MgHgPtGd (F-43m) by PBE → ρ 11.19 g/cm^3, average nearest-neighbor distance 3.030 Å, a 6.997 Å, avg. NN distance at the Mg site (8 neighbors) 3.030 Å
BiMn2Cl (P4mm) by rev-vdW-DF2 → ρ 6.365 g/cm^3, average nearest-neighbor distance 2.510 Å, a 3.892 Å, c lattice constant 6.101 Å, avg. NN distance at the Bi site (4 neighbors) 2.737 Å
ordered W0.25Mo0.75Se3 (Pm) by rVV10 → ρ 5.293 g/cm^3, average nearest-neighbor distance 2.369 Å, a 6.687 Å, b-axis length 4.759 Å, c lattice constant 13.99 Å, lattice angle β of the conventional cell 90.14 deg
SnTi (P6_3/mmc) by PBEsol → ρ 5.652 g/cm^3, average nearest-neighbor distance 2.555 Å, a 4.826 Å, c lattice constant 9.706 Å, avg. NN distance at the Ti site (4 neighbors) 2.614 Å
ZnSiP2 (zinc silicon phosphide) (P3m1) by rVV10 → ρ 3.259 g/cm^3, average nearest-neighbor distance 2.277 Å, a 3.806 Å, c lattice constant 6.314 Å, avg. NN distance at the Zn site (3 neighbors) 2.308 Å; vs measured: ZnSiP2 (I-42d): density = 3.39 g/cm³ (X-ray)
Mg4AsI5 (P-62m) by PBEsol → ρ 3.827 g/cm^3, average nearest-neighbor distance 2.709 Å, a 8.285 Å, c lattice constant 5.888 Å, avg. NN distance at the I site (3 neighbors) 2.900 Å
bct indium by PBE → ρ 6.945 g/cm^3, average nearest-neighbor distance 3.354 Å; vs measured: density = 7.31 g/cm³ (A6, 298 K)
MgPb2SSe2 (Immm) by PBEsol → ρ 6.940 g/cm^3, average nearest-neighbor distance 2.791 Å, a 4.055 Å, b-axis length 5.968 Å, c lattice constant 12.43 Å, avg. NN distance at the Mg site (6 neighbors) 2.810 Å
CrVZnO4 (Imma) by PBEsol → ρ 5.409 g/cm^3, average nearest-neighbor distance 1.957 Å, a 5.786 Å, b-axis length 5.954 Å, c lattice constant 8.282 Å, avg. NN distance at the Zn site (4 neighbors) 1.945 Å
MnNiAl2 (P4/mmm) by LDA → ρ 5.912 g/cm^3, average nearest-neighbor distance 2.470 Å, a 2.767 Å, c lattice constant 6.150 Å, avg. NN distance at the Al site (12 neighbors) 2.581 Å
ordered Cd2MnS1.5Se1.5 (P3m1) by r2SCAN → ρ 4.736 g/cm^3, average nearest-neighbor distance 2.527 Å, a 4.200 Å, c lattice constant 20.49 Å, avg. NN distance at the Mn site (4 neighbors) 2.519 Å
NbHfS4 (P-4m2) by PBEsol → ρ 5.899 g/cm^3, average nearest-neighbor distance 2.488 Å, a 4.274 Å, c lattice constant 6.157 Å, S-site bond distance averaged over the first neighbor shell 2.827 Å
NiPdMnFe (Pmmm) by PBEsol → ρ 9.221 g/cm^3, average nearest-neighbor distance 2.582 Å, a 3.610 Å, b-axis length 3.693 Å, c lattice constant 3.727 Å, avg. NN distance at the Mn site (12 neighbors) 2.600 Å
2H-AuAlO2 (P63/mmc) by PBEsol → ρ 9.600 g/cm^3, average nearest-neighbor distance 1.966 Å, a 2.898 Å, c lattice constant 12.18 Å, closest interatomic contact involving gold 2.098 Å
Zn4MgO8 (F-43m) by PBE → ρ 4.455 g/cm^3, average nearest-neighbor distance 2.014 Å, a 8.513 Å, avg. NN distance at the Zn site (6 neighbors) 2.031 Å
In3NPAs (P3m1) by PBEsol → ρ 5.643 g/cm^3, average nearest-neighbor distance 2.369 Å, a 3.984 Å, c lattice constant 9.943 Å, In-site bond distance averaged over the first neighbor shell 2.431 Å